Relaxed structures from a DFT study of these cases:
- Fe on Ga's site with added H near the interface of amorphous HfO2 on amorphous InGaZnO4
- Fe on Ga's site near the interface of amorphous HfO2 on amorphous InGaZnO4

They can include metastable forms and reference structures, such as a clean host or a free molecule. Learned potentials proposed many of the starting structures, and made any amorphous part.

A periodic cell (FeGa19HHf40In20O160Zn20, charge +1, net moment 5 μB), relaxed in r2SCAN:
261
Lattice="11 0 0 0 11 0 0 0 26.3517" pbc="T T T"
O 7.822 1.046 0.064
O 5.998 8.397 0.132
In 1.688 9.325 0.225
O 4.339 5.696 0.424
O 5.145 0.087 0.46
Ga 0.839 4.337 0.723
O 3.391 8.262 0.662
In 9.479 2.167 0.871
O 10.349 5.6 0.862
Zn 5.199 2.023 1
O 0.177 7.958 1.134
O 7.587 9.779 1.549
Zn 6.916 7.481 1.611
O 7.127 5.418 1.708
In 4.816 9.556 1.813
In 1.85 1.051 1.885
In 9.656 9.545 1.86
O 0.711 10.293 1.856
O 0.726 2.844 1.984
O 1.798 5.352 2.028
Zn 7.229 0.593 2.092
O 3.622 2.171 2.21
Ga 8.962 5.509 2.189
In 3.601 6.585 2.175
O 8.725 7.438 2.318
O 6.58 2.415 2.362
Ga 0.624 6.784 2.501
O 9.204 3.675 2.603
O 9.219 0.881 2.655
O 5.291 7.733 2.815
O 3.179 10.461 2.804
Zn 6.165 4.195 2.95
Zn 2.94 3.785 2.952
O 1.978 7.818 3.159
O 5.804 10.846 3.424
O 4.489 4.896 3.53
O 10.418 5.931 3.643
Ga 1.624 9.622 3.558
Zn 4.197 0.947 3.705
Zn 8.164 2.45 3.817
In 0.075 3.854 3.767
O 10.256 9.268 3.929
O 1.199 0.605 4.096
In 9.042 7.579 4.524
In 10.166 0.343 4.58
O 1.953 3.951 4.643
O 7.585 5.953 4.608
In 5.709 7.079 4.766
Ga 6.769 10.317 4.867
O 6.785 3.252 5.006
O 7.192 8.585 5.022
O 10.12 2.629 5.139
O 3.616 6.741 5.078
O 8.137 0.597 5.219
O 3.736 1.736 5.416
O 2.08 9.448 5.42
In 3.58 4.723 5.669
Zn 5.482 2.1 5.984
Ga 7.217 4.758 5.964
In 2.006 0.578 6.08
Ga 2.949 8.016 6.155
O 5.945 0.036 6.383
O 5.56 5.486 6.433
O 9.858 7.507 6.481
O 10.92 10.727 6.511
O 4.691 8.434 6.818
Zn 0.312 8.809 6.782
Ga 10.629 3.029 6.863
Ga 7.795 0.929 7.044
O 0.098 4.736 7.358
O 8.321 4.888 7.447
O 1.744 7.467 7.408
O 0.995 1.905 7.518
Ga 9.79 6.049 7.547
Ga 4.811 10.121 7.527
O 6.57 2.263 7.608
O 9.241 2.117 7.744
O 3.153 4.358 7.774
Zn 5.438 6.907 7.799
O 3.084 10.73 7.76
O 8.473 10.572 8.085
Zn 1.689 5.693 8.166
In 10.426 0.41 8.495
Zn 2.196 2.78 8.68
O 7.019 7.332 8.845
O 0.594 9.552 8.861
In 7.9 3.364 8.962
O 5.642 10.502 9.119
Zn 5.633 1.436 9.178
O 10.307 6.632 9.296
In 7.641 9.188 9.3
Ga 2.383 9.946 9.312
O 4.044 2.475 9.425
O 4.52 6.247 9.369
Ga 4.317 4.373 9.471
O 3.76 8.845 9.907
O 6.192 4.301 9.994
O 2.128 5.698 10.094
Ga 10.965 8.272 10.065
O 7.192 1.816 10.268
O 9.998 0.851 10.494
O 1.484 2.866 10.533
O 9.195 3.892 10.48
O 2.216 0.19 10.606
In 6.391 6.334 10.585
Ga 3.19 7.183 10.552
O 9.348 8.909 10.633
Ga 9.693 5.634 10.744
Fe 5.003 9.991 11.04
O 1.475 8.085 11.12
O 6.853 9.57 11.223
In 8.171 0.393 11.435
In 3.206 1.87 11.356
Ga 1.695 4.455 11.436
O 3.687 4.124 11.53
Zn 0.544 0.375 11.554
O 8.227 6.358 11.571
O 5.18 1.045 11.77
Zn 6.524 2.965 11.79
O 0.008 5.126 11.912
O 4.671 6.856 11.896
In 9.771 3.08 12.364
H 4.948 0.812 12.685
In 8.793 8.481 12.671
O 4.393 9.607 12.735
O 0.131 9.86 12.693
Ga 4.447 5.232 12.785
O 7.95 2.046 12.903
O 6.129 4.435 13.028
Ga 1.08 8.318 13.009
O 0.024 1.616 13.123
O 2.938 1.071 13.316
O 8.383 10.506 13.307
O 1.603 3.947 13.364
O 10.479 7.351 13.354
Zn 5.547 8.244 13.41
Zn 7.767 5.707 13.542
O 2.063 6.707 13.453
O 7.252 7.577 13.667
O 9.459 4.522 13.904
Hf 0.312 5.591 14.055
Zn 10.434 10.857 14.118
Zn 3.309 10.299 14.206
Hf 1.668 2.2 14.36
O 4.208 5.467 14.593
O 1.908 8.888 14.732
Hf 7.695 0.951 14.791
O 5.871 2.263 15.098
O 4.717 8.154 15.198
Hf 2.99 7.1 15.275
Hf 5.617 4.223 15.355
O 7.306 5.189 15.469
O 9.259 0.005 15.645
O 0.922 0.358 15.567
O 8.732 2.436 15.764
O 3.147 2.709 15.764
O 0.423 2.913 15.785
O 1.697 5.54 15.84
O 10.256 6.031 15.795
O 6.346 10.85 15.793
Hf 9.104 4.398 16.125
O 3.77 10.627 16.069
Hf 4.663 1.32 16.514
Hf 10.348 1.371 16.748
Hf 5.678 9.136 16.718
Hf 1.172 9.683 16.763
O 7.374 8.136 16.943
O 2.273 7.83 17.098
O 10.685 8.245 17.121
Hf 1.857 3.455 17.335
O 5.398 4.353 17.301
Hf 0.536 6.392 17.4
O 10.807 4.297 17.586
O 4.927 7.444 17.839
O 8.22 4.76 17.883
O 10.516 10.625 17.899
O 5.876 1.521 18.069
Hf 8.944 8.819 18.125
O 3.468 2.361 18.249
Hf 6.636 6.21 18.152
O 1.03 1.896 18.271
O 2.275 10.263 18.267
O 9.314 2.014 18.366
O 2.05 5.195 18.52
O 5.094 9.929 18.57
O 7.933 10.47 18.631
Hf 3.479 8.523 19.01
Hf 5.202 3.281 19.156
O 8.029 7.262 19.193
Hf 9.747 3.862 19.283
O 10.525 6.127 19.265
Hf 2.517 0.87 19.608
Hf 9.562 0.464 19.681
O 5.736 5.387 19.686
O 1.599 7.814 19.682
Hf 6.252 0.26 19.785
O 9.911 8.904 19.978
O 6.803 2.586 20.19
O 4.509 1.294 20.349
Hf 1.322 5.797 20.347
O 8.537 4.856 20.489
O 0.452 0.233 20.558
O 0.393 4.025 20.625
O 2.919 9.982 20.588
O 4.199 7.645 20.66
O 9.605 2.282 20.807
O 4.124 3.856 20.775
Hf 9.2 6.755 20.872
O 8.031 0.22 20.995
Hf 0.72 9.168 21.032
O 2.216 2.028 21.299
O 5.927 9.927 21.467
Hf 4.616 5.748 21.586
O 0.1 7.02 21.729
Hf 7.542 3.579 21.77
Hf 0.334 2.265 21.858
O 7.866 7.839 21.886
O 2.488 5.943 21.96
Hf 4.11 9.243 22.245
Hf 4.079 2.353 22.292
O 6.45 5.22 22.27
Hf 7.828 9.792 22.429
O 2.014 8.703 22.58
O 10.034 9.579 22.55
O 3.966 0.246 22.825
O 8.883 5.577 22.841
O 6.113 2.451 22.873
O 5.025 7.395 23.087
O 4.089 4.304 23.191
O 8.663 2.883 23.32
O 0.56 0.829 23.429
Hf 1.48 6.967 23.431
O 0.364 3.42 23.5
Hf 7.206 6.709 23.557
O 8.465 0.094 24.038
O 7.19 8.748 24.14
O 3.21 2.14 24.276
Hf 9.63 4.432 24.375
Hf 10.357 10.427 24.369
O 3.906 9.28 24.5
O 6.073 0.302 24.551
Hf 7.24 2.007 24.594
O 0.046 6.034 24.577
O 2.902 6.349 24.691
Hf 4.077 0.257 24.853
O 5.848 5.838 24.881
O 0.567 8.637 24.882
Hf 1.151 2.077 24.981
Hf 3.945 4.346 25.156
O 8.463 6.341 25.245
Hf 4.536 7.426 25.295
O 5.512 3.056 25.72
O 8.183 3.609 25.662
Hf 7.221 10.025 25.799
O 10.752 0.81 25.909
O 10.706 3.343 25.918
Hf 10.122 7.28 25.862
O 9.259 9.248 25.918
O 2.213 3.696 26.003
O 2.337 0.398 26.105
Zn 6.766 4.817 26.265

A periodic cell (FeGa19HHf40In20O160Zn20, charge -1, net moment 3 μB), relaxed in r2SCAN:
261
Lattice="11 0 0 0 11 0 0 0 26.3517" pbc="T T T"
O 7.848 1.054 0.048
O 6.012 8.383 0.114
In 1.702 9.304 0.225
O 5.157 0.071 0.441
O 4.345 5.685 0.39
O 3.406 8.241 0.643
Ga 0.821 4.316 0.717
O 10.317 5.557 0.811
In 9.52 2.13 0.904
Zn 5.207 2.013 1.008
O 0.2 7.915 1.124
O 7.59 9.778 1.524
Zn 6.917 7.467 1.614
O 7.138 5.408 1.695
In 4.826 9.539 1.803
O 0.714 10.264 1.834
In 1.847 1.03 1.893
O 0.678 2.799 1.949
In 9.658 9.527 1.862
O 1.791 5.327 2.009
Zn 7.247 0.586 2.097
O 3.616 2.15 2.193
Ga 8.97 5.489 2.174
In 3.626 6.542 2.178
O 8.738 7.431 2.282
O 6.594 2.398 2.355
Ga 0.651 6.769 2.513
O 9.242 0.822 2.64
O 9.196 3.648 2.609
O 5.299 7.724 2.811
O 3.181 10.438 2.781
Zn 2.976 3.762 2.983
Zn 6.207 4.179 2.974
O 2.007 7.804 3.143
O 5.806 10.827 3.393
O 4.511 4.895 3.45
O 10.416 5.912 3.613
Ga 1.631 9.602 3.56
Zn 4.2 0.92 3.7
In 0.076 3.824 3.77
Zn 8.175 2.43 3.866
O 10.271 9.231 3.918
O 1.201 0.567 4.077
In 9.037 7.552 4.515
In 10.169 0.305 4.587
O 1.95 3.923 4.629
O 7.58 5.928 4.582
In 5.688 7.066 4.785
Ga 6.768 10.304 4.845
O 6.774 3.243 5.011
O 7.197 8.571 4.982
O 10.122 2.583 5.135
O 3.589 6.646 5.053
O 8.13 0.593 5.195
O 3.716 1.699 5.394
O 2.086 9.406 5.412
In 3.595 4.633 5.725
Zn 5.441 2.107 6.019
Ga 7.218 4.753 5.966
In 2.004 0.551 6.084
Ga 2.924 7.935 6.117
O 5.93 0.011 6.346
O 5.574 5.496 6.441
O 9.847 7.472 6.469
O 10.934 10.7 6.497
O 4.685 8.373 6.744
Zn 0.308 8.77 6.781
Ga 10.624 2.986 6.872
Ga 7.781 0.9 7.038
O 0.098 4.699 7.325
O 1.72 7.387 7.366
O 8.315 4.858 7.453
Ga 9.793 6.01 7.536
Ga 4.814 10.053 7.477
O 0.987 1.868 7.553
O 6.54 2.205 7.631
O 9.222 2.09 7.742
O 3.114 10.727 7.74
Zn 5.415 6.891 7.83
O 3.151 4.271 7.859
O 8.494 10.521 8.023
Zn 1.696 5.624 8.166
In 10.418 0.372 8.499
Zn 2.199 2.686 8.764
O 0.6 9.5 8.812
O 7.007 7.321 8.857
In 7.868 3.331 8.971
O 5.698 10.364 9.052
Zn 5.623 1.298 9.213
O 10.313 6.588 9.281
In 7.684 9.174 9.306
Ga 2.377 9.938 9.276
O 4.502 6.185 9.383
O 4.075 2.394 9.49
Ga 4.327 4.307 9.542
O 3.688 8.748 9.757
Ga 0.012 8.217 10.034
O 6.205 4.299 10.069
O 2.04 5.7 10.106
O 7.145 1.802 10.271
O 2.145 0.193 10.543
O 9.967 0.834 10.487
O 9.177 3.891 10.475
Ga 3.158 7.143 10.531
O 1.526 2.8 10.627
In 6.369 6.358 10.603
O 9.412 8.859 10.597
Ga 9.673 5.634 10.742
Fe 5.015 9.748 10.917
O 1.481 8.087 11.147
O 6.98 9.638 11.231
In 3.28 1.731 11.4
In 8.135 0.448 11.461
O 3.673 4.182 11.539
Ga 1.701 4.427 11.454
Zn 0.52 0.41 11.56
O 8.222 6.376 11.585
Zn 6.515 3.07 11.811
O 10.983 5.101 11.927
O 4.64 6.881 11.899
O 5.217 1.647 12.216
In 9.75 3.132 12.382
In 8.778 8.538 12.606
O 4.397 9.662 12.681
O 0.115 9.888 12.712
Ga 4.441 5.27 12.799
O 7.959 2.113 12.931
Ga 1.066 8.348 13.011
O 6.16 4.565 13.107
H 5.05 1.592 13.167
O 10.956 1.639 13.15
O 2.772 1.005 13.325
O 8.4 10.564 13.346
O 1.582 3.974 13.401
O 10.464 7.372 13.351
Zn 5.565 8.344 13.356
O 2.052 6.731 13.473
Zn 7.783 5.807 13.583
O 7.263 7.668 13.681
O 9.436 4.572 13.944
Hf 0.303 5.63 14.055
Zn 10.374 10.873 14.122
Zn 3.352 10.306 14.156
Hf 1.601 2.211 14.356
O 4.188 5.468 14.624
O 1.901 8.905 14.749
Hf 7.668 0.982 14.78
O 5.819 2.299 15.088
O 4.726 8.179 15.181
Hf 5.661 4.277 15.334
Hf 3 7.12 15.27
O 0.866 0.379 15.586
O 7.328 5.278 15.556
O 9.198 0.015 15.689
O 8.687 2.46 15.777
O 3.079 2.679 15.776
O 0.356 2.933 15.803
O 10.27 6.064 15.821
O 6.296 10.889 15.785
O 1.703 5.564 15.859
Hf 9.136 4.411 16.132
O 3.715 10.649 16.06
Hf 4.628 1.336 16.509
Hf 10.306 1.366 16.747
Hf 5.688 9.148 16.694
Hf 1.211 9.711 16.736
O 7.397 8.181 16.918
O 2.311 7.852 17.11
O 10.72 8.282 17.115
Hf 1.838 3.463 17.336
O 5.401 4.359 17.29
Hf 0.562 6.425 17.406
O 10.827 4.328 17.604
O 4.957 7.457 17.826
O 8.246 4.745 17.904
O 10.505 10.64 17.919
O 5.865 1.534 18.063
Hf 6.658 6.207 18.111
Hf 8.964 8.853 18.101
O 1.022 1.914 18.296
O 3.463 2.377 18.255
O 2.279 10.286 18.273
O 9.305 2.031 18.377
O 2.069 5.205 18.529
O 5.097 9.942 18.557
O 7.935 10.488 18.637
Hf 3.492 8.538 18.993
Hf 5.213 3.299 19.14
O 8.05 7.271 19.153
Hf 9.752 3.874 19.281
O 10.539 6.146 19.265
Hf 2.516 0.888 19.608
Hf 9.566 0.481 19.687
O 5.753 5.401 19.658
O 1.606 7.825 19.674
Hf 6.253 0.274 19.773
O 9.914 8.904 19.972
O 6.81 2.603 20.184
O 4.513 1.301 20.349
Hf 1.331 5.805 20.345
O 8.546 4.872 20.485
O 0.455 0.241 20.563
O 0.401 4.04 20.633
O 4.205 7.651 20.642
O 2.924 9.99 20.585
O 9.608 2.3 20.813
O 4.135 3.867 20.762
Hf 9.207 6.775 20.844
O 8.031 0.236 20.998
Hf 0.728 9.175 21.022
O 2.222 2.04 21.304
O 5.933 9.929 21.453
Hf 4.625 5.758 21.568
O 0.103 7.029 21.724
Hf 7.563 3.586 21.769
Hf 0.339 2.28 21.864
O 7.87 7.842 21.87
O 2.499 5.957 21.953
Hf 4.116 9.249 22.236
Hf 4.092 2.36 22.285
O 6.454 5.223 22.25
Hf 7.834 9.795 22.421
O 10.04 9.577 22.538
O 2.018 8.712 22.572
O 3.978 0.25 22.817
O 8.878 5.558 22.833
O 6.127 2.463 22.866
O 5.028 7.396 23.067
O 4.092 4.306 23.178
O 8.686 2.869 23.314
O 0.561 0.827 23.419
Hf 1.479 6.976 23.428
O 0.38 3.424 23.5
Hf 7.213 6.708 23.545
O 8.476 0.085 24.03
O 7.189 8.752 24.122
O 3.218 2.142 24.266
Hf 9.625 4.436 24.382
Hf 10.364 10.415 24.366
O 6.085 0.31 24.539
O 3.922 9.28 24.483
Hf 7.254 2.015 24.593
O 0.047 6.033 24.562
O 2.903 6.349 24.674
Hf 4.088 0.257 24.85
O 5.856 5.838 24.858
O 0.578 8.627 24.873
Hf 1.155 2.06 24.978
Hf 3.933 4.335 25.144
O 8.466 6.36 25.218
Hf 4.545 7.419 25.284
O 8.15 3.641 25.623
O 5.499 3.048 25.717
Hf 7.227 10.026 25.79
O 10.769 0.779 25.899
O 10.688 3.307 25.899
Hf 10.126 7.271 25.86
O 9.267 9.238 25.904
O 2.196 3.694 25.984
O 2.348 0.388 26.088
Zn 6.726 4.811 26.271

A periodic cell (FeGa19HHf40In20O160Zn20, net moment 2 μB), relaxed in r2SCAN:
261
Lattice="11 0 0 0 11 0 0 0 26.3517" pbc="T T T"
O 7.839 1.05 0.06
O 6.012 8.391 0.127
In 1.698 9.32 0.229
O 5.162 0.079 0.449
O 4.352 5.692 0.406
Ga 0.841 4.331 0.722
O 3.402 8.255 0.65
O 10.348 5.585 0.846
In 9.502 2.151 0.884
Zn 5.212 2.018 0.995
O 0.181 7.945 1.137
O 7.598 9.776 1.538
Zn 6.914 7.462 1.611
O 7.137 5.405 1.692
In 4.831 9.547 1.805
In 1.854 1.048 1.887
In 9.661 9.528 1.869
O 0.719 10.282 1.857
O 0.714 2.831 1.977
O 1.803 5.347 2.022
Zn 7.244 0.587 2.096
O 3.626 2.169 2.196
Ga 8.971 5.493 2.177
In 3.614 6.565 2.168
O 8.724 7.421 2.313
O 6.586 2.402 2.364
Ga 0.635 6.779 2.512
O 9.2 3.66 2.61
O 9.229 0.865 2.662
O 5.289 7.721 2.815
O 3.195 10.468 2.781
Zn 6.186 4.184 2.946
Zn 2.959 3.78 2.96
O 1.992 7.82 3.147
O 5.811 10.834 3.409
O 4.51 4.881 3.504
O 10.421 5.914 3.634
Ga 1.66 9.625 3.555
Zn 4.216 0.953 3.698
Zn 8.17 2.428 3.846
In 0.069 3.832 3.778
O 10.23 9.241 3.933
O 1.202 0.588 4.093
In 9.016 7.548 4.524
In 10.168 0.308 4.596
O 1.951 3.928 4.63
O 7.557 5.911 4.6
In 5.672 7.038 4.777
Ga 6.763 10.284 4.857
O 6.783 3.199 5.036
O 3.574 6.657 5.048
O 7.167 8.546 4.997
O 10.115 2.595 5.143
O 8.13 0.559 5.224
O 3.731 1.757 5.399
O 2.143 9.447 5.394
In 3.563 4.655 5.712
Zn 5.472 2.045 6.029
Ga 7.198 4.723 5.968
In 2.013 0.562 6.085
Ga 2.908 7.948 6.107
O 5.537 5.445 6.436
O 5.905 10.976 6.357
O 9.811 7.463 6.481
O 10.943 10.692 6.508
O 4.667 8.34 6.764
Zn 0.265 8.764 6.809
Ga 10.61 2.988 6.882
Ga 7.796 0.876 7.059
O 0.075 4.702 7.336
O 1.686 7.392 7.331
O 0.988 1.876 7.533
O 8.291 4.838 7.455
Ga 4.79 10.02 7.483
Ga 9.76 6.004 7.551
O 6.536 2.155 7.655
O 3.105 10.727 7.75
O 9.221 2.079 7.754
O 3.134 4.295 7.814
Zn 5.421 6.858 7.826
O 8.499 10.497 8.041
Zn 1.674 5.644 8.172
In 10.421 0.367 8.516
Zn 2.191 2.709 8.741
O 7.014 7.305 8.846
O 0.571 9.478 8.821
In 7.849 3.316 8.984
O 5.686 10.312 9.061
Zn 5.595 1.267 9.247
O 10.285 6.587 9.29
In 7.677 9.159 9.335
Ga 2.343 9.956 9.29
O 4.481 6.198 9.377
O 4.062 2.409 9.468
Ga 4.318 4.32 9.555
O 3.656 8.793 9.811
O 6.194 4.312 10.052
O 2.025 5.736 10.1
Ga 10.979 8.21 10.057
O 7.107 1.81 10.287
O 2.04 0.244 10.498
O 9.934 0.809 10.493
O 9.168 3.877 10.477
O 1.52 2.846 10.586
In 6.362 6.365 10.608
Ga 3.156 7.16 10.562
O 9.372 8.842 10.628
Ga 9.655 5.621 10.755
Fe 5.049 9.714 10.811
O 1.455 8.106 11.159
O 6.904 9.699 11.232
In 3.23 1.734 11.378
Ga 1.693 4.449 11.448
In 8.102 0.46 11.478
O 3.661 4.21 11.522
Zn 0.465 0.365 11.598
O 8.207 6.362 11.593
Zn 6.495 3.08 11.822
O 10.976 5.096 11.927
O 4.642 6.878 11.896
O 5.15 1.709 12.226
In 9.735 3.131 12.396
O 4.423 9.63 12.563
In 8.847 8.555 12.675
O 0.013 9.833 12.735
Ga 4.438 5.272 12.804
O 7.933 2.118 12.941
Ga 1.061 8.328 13.024
O 10.924 1.619 13.144
O 6.162 4.577 13.104
H 4.993 1.664 13.18
O 2.707 0.961 13.275
Zn 5.615 8.384 13.309
O 1.575 3.94 13.388
O 2.07 6.697 13.45
O 10.48 7.335 13.375
O 8.36 10.571 13.358
Zn 7.79 5.816 13.595
O 7.292 7.687 13.687
O 9.445 4.565 13.953
Hf 0.324 5.601 14.071
Zn 3.396 10.285 14.07
Zn 10.332 10.879 14.148
Hf 1.586 2.179 14.358
O 4.206 5.463 14.632
O 1.925 8.894 14.696
Hf 7.626 0.984 14.792
O 5.789 2.291 15.089
O 4.745 8.207 15.143
Hf 3.03 7.12 15.244
Hf 5.679 4.271 15.343
O 0.823 0.379 15.555
O 7.348 5.271 15.56
O 9.143 0.001 15.715
O 8.659 2.454 15.779
O 3.054 2.656 15.765
O 0.323 2.935 15.788
O 1.72 5.573 15.85
O 10.286 6.056 15.834
O 6.221 10.88 15.766
O 3.58 10.673 16.001
Hf 9.161 4.396 16.138
Hf 4.594 1.3 16.499
Hf 10.28 1.352 16.747
Hf 5.749 9.096 16.684
Hf 1.294 9.735 16.696
O 7.463 8.178 16.888
O 2.37 7.863 17.084
O 10.786 8.304 17.093
Hf 1.833 3.456 17.331
O 5.415 4.352 17.294
Hf 0.593 6.437 17.401
O 10.849 4.328 17.611
O 5.008 7.438 17.81
O 8.268 4.73 17.912
O 10.515 10.644 17.92
O 5.854 1.519 18.047
Hf 6.696 6.182 18.129
Hf 9.017 8.864 18.083
O 3.461 2.372 18.248
O 1.024 1.907 18.29
O 2.306 10.29 18.276
O 9.31 2.035 18.383
O 2.09 5.202 18.522
O 5.114 9.933 18.517
O 7.954 10.478 18.631
Hf 3.524 8.532 18.979
Hf 5.214 3.281 19.128
O 8.081 7.276 19.142
Hf 9.773 3.875 19.287
O 10.562 6.149 19.263
Hf 2.521 0.887 19.608
Hf 9.584 0.479 19.689
O 5.784 5.381 19.668
O 1.633 7.819 19.653
Hf 6.267 0.271 19.754
O 9.943 8.905 19.968
O 6.817 2.581 20.17
O 4.518 1.293 20.34
Hf 1.352 5.802 20.337
O 8.571 4.875 20.501
O 0.474 0.241 20.568
O 0.422 4.038 20.637
O 4.23 7.641 20.63
O 2.939 9.977 20.58
O 9.622 2.298 20.817
O 4.151 3.862 20.762
Hf 9.226 6.789 20.841
O 8.041 0.232 20.991
Hf 0.762 9.168 21.006
O 2.234 2.04 21.309
O 5.94 9.93 21.441
Hf 4.644 5.751 21.567
Hf 7.561 3.574 21.749
O 0.128 7.04 21.717
Hf 0.352 2.279 21.865
O 7.874 7.847 21.864
O 2.517 5.957 21.952
Hf 4.132 9.247 22.228
Hf 4.1 2.356 22.282
O 6.474 5.218 22.259
Hf 7.841 9.799 22.417
O 10.036 9.583 22.545
O 2.034 8.711 22.574
O 3.985 0.248 22.817
O 8.907 5.599 22.849
O 6.136 2.452 22.862
O 5.04 7.396 23.067
O 4.107 4.303 23.18
O 8.684 2.89 23.305
O 0.57 0.833 23.43
Hf 1.495 6.975 23.421
O 0.384 3.427 23.506
Hf 7.228 6.713 23.543
O 8.478 0.103 24.034
O 7.201 8.755 24.128
O 3.225 2.143 24.271
Hf 9.642 4.439 24.369
Hf 10.368 10.424 24.362
O 6.088 0.308 24.544
O 3.93 9.28 24.488
Hf 7.263 2.009 24.583
O 0.065 6.039 24.573
O 2.917 6.349 24.679
Hf 4.092 0.256 24.847
O 5.865 5.844 24.864
O 0.583 8.639 24.879
Hf 1.164 2.071 24.984
Hf 3.951 4.341 25.145
O 8.473 6.353 25.243
Hf 4.552 7.425 25.281
O 8.187 3.618 25.64
O 5.519 3.057 25.716
Hf 7.234 10.027 25.794
O 10.769 0.799 25.911
O 10.71 3.33 25.915
Hf 10.134 7.279 25.858
O 9.271 9.247 25.91
O 2.219 3.696 26
O 2.352 0.395 26.099
Zn 6.765 4.813 26.251
